DFT results

Q: What does r²SCAN give for an N vacancy close to the Si$_3$N$_4$/Al$_{0.25}$Ga$_{0.75}$N interface for the two polar orientations of Al$_{0.25}$Ga$_{0.75}$N (1.4 Å into the amorphous Si3N4 from interface 2, the N face, (000-1), of Al0.25Ga0.75N against Si3N4, total charge +2, reaction: H in the N vacancy → the vacancy + H on a nearby anion) (remark: one path at one site in one model; only H's modes are counted; not checked against measurements)?
A: The zero-point vibrational energy (ZPVE) correction to the forward barrier height, with H is -0.115 eV, the zero-point energy of the transition state minus that of the reactant state, with deuterium is -0.081 eV, the ZPE(transition state) − ZPE(final state) for hydrogen is -0.188 eV, the ΔZPE of the reverse barrier with deuterium is -0.133 eV, the zero-point energy of the products minus that of the reactants, with hydrogen is 0.073 eV and the reaction-energy shift from zero-point motion for ²H is 0.051 eV.

Q: What does r²SCAN give for a regular O atom near the interface of amorphous SiO2 on amorphous InGaZnO4 (model 2) (2.9 Å into the amorphous SiO2 from interface 1, total charge +1, reaction: O-H → H on another O, sought towards the channel's middle) (remark: one path at one site in one model; may include a change elsewhere in the stack; more than one step, with one saddle converged; only H's modes are counted, with one too many at the saddle; not checked against measurements)?
A: The zero-point vibrational energy (ZPVE) correction to the forward barrier height, with H is 0.010 eV, the zero-point energy of the transition state minus that of the reactant state, with deuterium is 0.007 eV, the ZPE(transition state) − ZPE(final state) for hydrogen is -0.002 eV, the ΔZPE of the reverse barrier with deuterium is -0.002 eV, the zero-point energy of the products minus that of the reactants, with hydrogen is 0.013 eV and the reaction-energy shift from zero-point motion for ²H is 0.009 eV.

Q: What does r²SCAN give for a Si dangling bond (backed by two Si and one O) near the interface of SiO2 on Si(001) under 1.5% biaxial tension (0.7 Å into the Si from interface 2, total charge 0, reaction: Si• + H2 → Si-H + H) (remark: one path at one site in one model; the released atom ends up bonded, not free; only H's modes are counted; the same calculation in HSE06 missed its lab check)?
A: The zero-point vibrational energy (ZPVE) correction to the forward barrier height, with H is -0.130 eV, the zero-point energy of the transition state minus that of the reactant state, with deuterium is -0.092 eV, the ZPE(transition state) − ZPE(final state) for hydrogen is -0.154 eV, the ΔZPE of the reverse barrier with deuterium is -0.109 eV, the zero-point energy of the products minus that of the reactants, with hydrogen is 0.025 eV and the reaction-energy shift from zero-point motion for ²H is 0.017 eV.

Task: estimate the r²SCAN result for a Si dangling bond (backed by two Ge and one O) near the interface of HfO2/SiO2 on Si0.75Ge0.25(001) strained to Si (0.4 Å into the Si0.75Ge0.25 from interface 4, the lower (001) face of Si0.75Ge0.25 against SiO2, total charge 0, reaction: Si• + H2 → Si-H + H) (remark: one path at one site in one model; the released atom ends up bonded, not free; only H's modes are counted; the same calculation in HSE06 missed its lab check).
Answer: zero-point vibrational energy (ZPVE) correction to the forward barrier height, with H -0.152 eV, zero-point energy of the transition state minus that of the reactant state, with deuterium -0.107 eV, ZPE(transition state) − ZPE(final state) for hydrogen -0.164 eV, ΔZPE of the reverse barrier with deuterium -0.116 eV, zero-point energy of the products minus that of the reactants, with hydrogen 0.013 eV and reaction-energy shift from zero-point motion for ²H 0.009 eV

Q: What does r²SCAN give for oxygen vacancy (V_O) close to the interface between amorphous HfO$_2$ and amorphous InGaZnO$_4$ (1.1 Å into the amorphous HfO2 from interface 1, total charge 0, reaction: the O vacancy + H2 → 2 H on its cations) (remark: one path at one site in one model; may include a change elsewhere in the stack; only H's modes are counted, with one too many at the saddle; not checked against measurements)?
A: The zero-point vibrational energy (ZPVE) correction to the forward barrier height, with H is -0.085 eV, the zero-point energy of the transition state minus that of the reactant state, with deuterium is -0.060 eV, the ZPE(transition state) − ZPE(final state) for hydrogen is -0.050 eV, the ΔZPE of the reverse barrier with deuterium is -0.035 eV, the zero-point energy of the products minus that of the reactants, with hydrogen is -0.035 eV and the reaction-energy shift from zero-point motion for ²H is -0.025 eV.

Q: What does r²SCAN give for host-network oxygen near the interface of a-InGaZn$_4$O$_7$ covered by a-Al$_2$O$_3$ (6.7 Å into the amorphous InGaZn4O7 from interface 2, total charge +1, reaction: O-H → H on another O, sought towards the channel's middle) (remark: one path at one site in one model; the products have a lower arrangement; only H's modes are counted; not checked against measurements)?
A: The zero-point vibrational energy (ZPVE) correction to the forward barrier height, with H is -0.126 eV, the zero-point energy of the transition state minus that of the reactant state, with deuterium is -0.089 eV, the ZPE(transition state) − ZPE(final state) for hydrogen is -0.143 eV, the ΔZPE of the reverse barrier with deuterium is -0.101 eV, the zero-point energy of the products minus that of the reactants, with hydrogen is 0.017 eV and the reaction-energy shift from zero-point motion for ²H is 0.012 eV.

Q: What does r²SCAN give for dangling bond on a germanium atom with two Ge and one O nearest neighbors, in the vicinity of the GeO$_2$/Ge(001) interface (0.9 Å into the Ge from interface 1, total charge -1, reaction: Ge-H + H in a bond of the channel → bare Ge + H2) (remark: one path at one site in one model; the bonds that change differ from those named; only H's modes are counted; not checked against measurements)?
A: The zero-point vibrational energy (ZPVE) correction to the forward barrier height, with H is -0.117 eV, the zero-point energy of the transition state minus that of the reactant state, with deuterium is -0.082 eV, the ZPE(transition state) − ZPE(final state) for hydrogen is -0.074 eV, the ΔZPE of the reverse barrier with deuterium is -0.053 eV, the zero-point energy of the products minus that of the reactants, with hydrogen is -0.042 eV and the reaction-energy shift from zero-point motion for ²H is -0.030 eV.

Task: estimate the r²SCAN result for a regular Si-O bond near the interface of amorphous HfO2 on amorphous SiO2 (1.3 Å into the amorphous SiO2 from interface 1, total charge 0, reaction: Si-O + H2O → Si-OH + H-O) (remark: one path at one site in one model; only H's modes are counted; not checked against measurements).
Answer: zero-point vibrational energy (ZPVE) correction to the forward barrier height, with H -0.037 eV, zero-point energy of the transition state minus that of the reactant state, with deuterium -0.026 eV, ZPE(transition state) − ZPE(final state) for hydrogen -0.028 eV, ΔZPE of the reverse barrier with deuterium -0.020 eV, zero-point energy of the products minus that of the reactants, with hydrogen -0.009 eV and reaction-energy shift from zero-point motion for ²H -0.006 eV

Q: What does r²SCAN give for an O vacancy in the near-interface region of amorphous Al$_2$O$_3$ on (001)-oriented bixbyite In$_2$O$_3$ (2.4 Å into the bixbyite In2O3 from interface 1, total charge +1, reaction: H in the O vacancy → the vacancy + H on a nearby anion) (remark: one path at one site in one model; the products have a lower arrangement; only H's modes are counted; not checked against measurements)?
A: The zero-point vibrational energy (ZPVE) correction to the forward barrier height, with H is -0.042 eV, the zero-point energy of the transition state minus that of the reactant state, with deuterium is -0.030 eV, the ZPE(transition state) − ZPE(final state) for hydrogen is -0.174 eV, the ΔZPE of the reverse barrier with deuterium is -0.123 eV, the zero-point energy of the products minus that of the reactants, with hydrogen is 0.132 eV and the reaction-energy shift from zero-point motion for ²H is 0.093 eV.

Q: What does r²SCAN give for Si dangling bond back-bonded to two Si and one O near the interface of the HfO$_2$/SiO$_2$/Si(001) stack (0.5 Å into the Si from interface 4, the lower (001) face of Si against SiO2, total charge 0, reaction: Si• + H2O → Si-OH + H) (remark: one path at one site in one model; the released atom ends up bonded, not free; only H's modes are counted; not checked against measurements)?
A: The zero-point vibrational energy (ZPVE) correction to the forward barrier height, with H is -0.219 eV, the zero-point energy of the transition state minus that of the reactant state, with deuterium is -0.155 eV, the ZPE(transition state) − ZPE(final state) for hydrogen is -0.126 eV, the ΔZPE of the reverse barrier with deuterium is -0.089 eV, the zero-point energy of the products minus that of the reactants, with hydrogen is -0.092 eV and the reaction-energy shift from zero-point motion for ²H is -0.065 eV.

Task: estimate the r²SCAN result for regular Si–Si bond near the Si(001)/Si$_4$O$_5$N$_2$ interface (1.0 Å into the Si from interface 1, total charge +1, reaction: among the atoms of Si-H-Si, a step that breaks Si-H and Si-H and forms Si-Si and O-H) (remark: one path at one site in one model; a more direct path may be much lower; the products have a lower arrangement; only H's modes are counted; not checked against measurements).
Answer: zero-point vibrational energy (ZPVE) correction to the forward barrier height, with H -0.059 eV, zero-point energy of the transition state minus that of the reactant state, with deuterium -0.042 eV, ZPE(transition state) − ZPE(final state) for hydrogen -0.178 eV, ΔZPE of the reverse barrier with deuterium -0.126 eV, zero-point energy of the products minus that of the reactants, with hydrogen 0.119 eV and reaction-energy shift from zero-point motion for ²H 0.084 eV

Q: What does r²SCAN give for a C dangling bond on a top-layer C_Si antisite back-bonded to three C atoms near the polar-face SiO$_2$/4H-SiC interface (model 4) (0.9 Å into the 4H-SiC from interface 1, the Si face, (0001), of 4H-SiC against SiO2, total charge 0, reaction: C• + H2 → C-H + H) (remark: one path at one site in one model; only H's modes are counted; the same calculation in HSE06 missed its lab check)?
A: The zero-point vibrational energy (ZPVE) correction to the forward barrier height, with H is -0.097 eV, the zero-point energy of the transition state minus that of the reactant state, with deuterium is -0.068 eV, the ZPE(transition state) − ZPE(final state) for hydrogen is -0.105 eV, the ΔZPE of the reverse barrier with deuterium is -0.074 eV, the zero-point energy of the products minus that of the reactants, with hydrogen is 0.008 eV and the reaction-energy shift from zero-point motion for ²H is 0.006 eV.

Q: What does r²SCAN give for a Si dangling bond (backed by two Si and one Ge, a centre of the Pb family) near the interface of SiO2 on Si0.75Ge0.25(001) strained to Si (0.9 Å into the Si0.75Ge0.25 from interface 1, total charge 0, reaction: Si-H + H′2 → Si-H′ + HH′) (remark: one path at one site in one model; only H's modes are counted; the same calculation in HSE06 missed its lab check)?
A: The zero-point vibrational energy (ZPVE) correction to the forward barrier height, with H is -0.036 eV, the zero-point energy of the transition state minus that of the reactant state, with deuterium is -0.026 eV, the ZPE(transition state) − ZPE(final state) for hydrogen is -0.045 eV, the ΔZPE of the reverse barrier with deuterium is -0.032 eV, the zero-point energy of the products minus that of the reactants, with hydrogen is 0.009 eV and the reaction-energy shift from zero-point motion for ²H is 0.006 eV.

Task: estimate the r²SCAN result for a near-interface Ge dangling bond with two Si and one Ge back-bonds at SiO$_2$ on strain-relaxed Si$_{0.5}$Ge$_{0.5}$(001) (0.9 Å into the Si0.5Ge0.5 from interface 1, total charge 0, reaction: Ge• + HF → Ge-F + H) (remark: one path at one site in one model; the released atom ends up bonded, not free; the products have a lower arrangement; only H's modes are counted; not checked against measurements).
Answer: zero-point vibrational energy (ZPVE) correction to the forward barrier height, with H -0.210 eV, zero-point energy of the transition state minus that of the reactant state, with deuterium -0.148 eV, ZPE(transition state) − ZPE(final state) for hydrogen -0.102 eV, ΔZPE of the reverse barrier with deuterium -0.072 eV, zero-point energy of the products minus that of the reactants, with hydrogen -0.107 eV and reaction-energy shift from zero-point motion for ²H -0.076 eV

Q: What does r²SCAN give for a regular Ga-O bond near the interface of amorphous HfO2 on amorphous InGa3Zn2O8 (2.2 Å into the amorphous InGa3Zn2O8 from interface 1, total charge 0, reaction: Ga-O + H2O → Ga-OH + H-O) (remark: one path at one site in one model; may include a change elsewhere in the stack; only H's modes are counted, with one too many at the saddle; not checked against measurements)?
A: The zero-point vibrational energy (ZPVE) correction to the forward barrier height, with H is 0.003 eV, the zero-point energy of the transition state minus that of the reactant state, with deuterium is 0.002 eV, the ZPE(transition state) − ZPE(final state) for hydrogen is -0.008 eV, the ΔZPE of the reverse barrier with deuterium is -0.005 eV, the zero-point energy of the products minus that of the reactants, with hydrogen is 0.010 eV and the reaction-energy shift from zero-point motion for ²H is 0.007 eV.

Q: What does r²SCAN give for an N(Si)2 dangling-bond defect near the Si(001)/Si$_2$N$_2$O interface (0.9 Å into the amorphous Si2N2O from interface 1, total charge -1, reaction: N-H + H in a bond of the channel → bare N + H2) (remark: one path at one site in one model; the bonds that change differ from those named; only H's modes are counted; not checked against measurements)?
A: The zero-point vibrational energy (ZPVE) correction to the forward barrier height, with H is -0.182 eV, the zero-point energy of the transition state minus that of the reactant state, with deuterium is -0.129 eV, the ZPE(transition state) − ZPE(final state) for hydrogen is -0.025 eV, the ΔZPE of the reverse barrier with deuterium is -0.018 eV, the zero-point energy of the products minus that of the reactants, with hydrogen is -0.157 eV and the reaction-energy shift from zero-point motion for ²H is -0.111 eV.